Calculated properties

C8 Fe1 O8 Os1 (#12)
functional: LDA+U
remark: doubtful: it includes the strain energy of another functional's geometry
excess enthalpy over a mechanical mixture of Ibam OsC4O4 and Ibam FeC4O4: -11.02 meV/atom